r2SCAN run on La3NiGa3Ge2 (P-62m) finished: states at the Fermi level = 0.49 per eV per atom
r2SCAN run on YCoSi2 (Cmcm) finished: field gradient Vzz (Y) = 3.75 ×10²¹ V/m², field gradient's asymmetry (Y) = 0.23, field gradient Vzz (Co) = -0.73 ×10²¹ V/m², field gradient's asymmetry (Co) = 0.43, quadrupole coupling size (Co) = 7.46 MHz, highest NQR line (Co) = 1.57 MHz
r2SCAN run on Ca2YS3 (Immm) finished: formation energy = -2.38 eV per atom
r2SCAN run on La2Pt5Al3 (Ibam) finished: mean Bader basin volume (La) = 20.9 Å³, mean Bader basin volume (Pt) = 26.6 Å³, mean Bader basin volume (Al) = 6.7 Å³
r2SCAN + SOC run on (ClF2)(AsF6) (C2/c) finished: r2SCAN gap with the coupling = 4.08 eV
r2SCAN run on Hf3C2N (P-3m1) finished: interband ε2 (3 eV) = 6.7, interband ε2 (5 eV) = 8.0
r2SCAN run on RaMg₂(AsO₄)₂ (R3̄, rhombohedral) finished: volume = 13.5 Å³ per atom
r2SCAN run on CoNi2As4 (C2/m) finished: resistivity times mean free path along worst axis = 27.4 ×10⁻¹⁶ Ω m²